[DFT (r2SCAN)] O₆RuSr₂Y (space group P2₁/c, no. 14): frequency of the highest phonon mode = 758 1/cm, average phonon frequency ⟨ω⟩ = 307 1/cm, first-moment Debye temperature = 589 K, largest gap in the vibrational density of states (VDOS) = 119 1/cm, zero-point energy correction = 57.1 meV/atom, cV(298 K) = 0.439 kJ/(kg K)
[r2SCAN+U] AgAlF₆Ni (space group P3̄1c, no. 163), at 600 K: upper cut-off frequency enclosing 50% of the integrated spectral thermal conductivity κ(ω) for 100 nm grains = 61 1/cm, upper cut-off frequency enclosing 90% of the integrated spectral thermal conductivity κ(ω) for 100 nm grains = 267 1/cm
[r2SCAN and r2SCAN+rVV10] Ga₂Te₅ (space group I4/m, no. 87): static k value = 21.9
[r2SCAN+rVV10] Ga₂MgSe₄ (space group R3̄m, no. 166), at 300 K: median heat-carrier speed in the least thermally conductive direction = 1.6 km/s, κ-weighted median phonon lifetime for transport along the least conductive direction = 110 ps
[r2SCAN+rVV10] Ba₅S₆Sr (space group C2/m, no. 12), at 600 K: κL along a in a single 100 nm grain = 1.6 W/m·K, intragrain lattice thermal conductivity along b for a grain size of 100 nm = 1.5 W/m·K, κL along c in a single 100 nm grain = 1.6 W/m·K
[HSE06 + spin-orbit coupling] Ge₇Si₂₅ (space group P1, no. 1): intrinsic electron or hole concentration at 600 K = 2.4e+15 cm^-3, intrinsic electron or hole concentration at 900 K = 1.5e+17 cm^-3
[r2SCAN and r2SCAN+rVV10] C₅H₁₁KO₈S (space group P2₁, no. 4): highest linear electro-optical (Pockels) coefficient = 0.35 pm/V, maximum electro-optic figure of merit n³r = 1.41 pm/V, largest n³r divided by the dielectric constant along the field = 0.32 pm/V
[r2SCAN + spin-orbit coupling] Br₁₂CoSc₇ (space group R3̄, no. 148) (remark: The undoped crystal's own electrons and holes change the coefficient by 10 μV/K or more up to 10¹⁹ per cm³ at 300 K, up to 10²¹ at 600 K and up to 10²¹ at 900 K, and the second set's often at heavier doping and lower temperature too. Those values hang on the gap, and on giving electrons and holes the same relaxation time. r2SCAN usually makes a gap too narrow. HSE06 gives these bands a gap of 0.64 eV): undoped a-axis Seebeck coefficient at 300 K = 275 μV/K, undoped a-axis Seebeck coefficient at 600 K = 204 μV/K, undoped a-axis Seebeck coefficient at 900 K = 175 μV/K, intrinsic Scc(300 K) = 136 μV/K, intrinsic Scc(600 K) = 87 μV/K, intrinsic Scc(900 K) = 58 μV/K
[DFT (r2SCAN)] AgCu₃ (space group P4/mmm, no. 123): a-axis resistivity at 300 K = 2.4 μΩ·cm, electrical resistivity along the c axis at 300 K = 2.5 μΩ·cm
[PBEsol + spin-orbit coupling] HfB12 (space group Fm-3m): superconducting gap Δ = 0.58 meV, relative spread of the superconducting gap = 10 %, London length λL = 39 nm, SC coherence length (ξ) = 250 nm, phonon-enhanced Sommerfeld coefficient = 5.0 mJ/(K² mol of formula units), density of states at the Fermi level for both spins = 0.10 per eV per atom
[DFT (r2SCAN)] IrLaO₄ (space group P2₁/c, no. 14) (remark: has imaginary modes): most imaginary phonon frequency = -23 1/cm
[DFT (r2SCAN)] BaCu2SnSe4 (space group Ama2) (remark: signs depend on the cell's orientation): second-order NLO tensor element d33 = 48.0 pm/V, second-order NLO tensor element d32 = 37.3 pm/V, second-order NLO tensor element d31 = -23.8 pm/V
[DFT (r2SCAN)] Sr2TmTaO6 (space group P21/c): phonon free energy at 50 K = 55 meV/atom, phonon free energy at 100 K = 53 meV/atom, phonon free energy at 200 K = 41 meV/atom, phonon free energy at 298 K = 20 meV/atom, phonon free energy at 600 K = -82 meV/atom, phonon free energy at 1000 K = -274 meV/atom
[DFT (r2SCAN)] Ag₅Al₂F₁₂ (space group C2/m, no. 12): frequency of the highest phonon mode = 750 1/cm, highest zone-centre LO frequency = 750 1/cm, average phonon frequency ⟨ω⟩ = 254 1/cm, first-moment Debye temperature = 487 K, largest gap in the vibrational density of states (VDOS) = 65 1/cm, zero-point energy correction = 47.2 meV/atom
[DFT (r2SCAN)] orthorhombic LaO₃Sc, at 600 K: lattice thermal conductivity κL in the a direction = 2.5 W/m·K, lattice thermal conductivity along [010] = 2.7 W/m·K, lattice thermal conductivity along the c axis = 2.9 W/m·K
[DFT (r2SCAN)] Ni₂SbTe₂ (space group P6₃/mmc, no. 194): plasma frequency = 3.4 eV, ⟨v_F²⟩^(1/2) = 0.47 ×10⁶ m/s, density of states at the Fermi level for both spins = 0.44 per eV per atom, electron-phonon coupling strength = 0.32, electron-phonon coupling parameter for transport = 0.33, phonon energy ħω where cumulative λtr(ω) reaches λtr/2 = 12 meV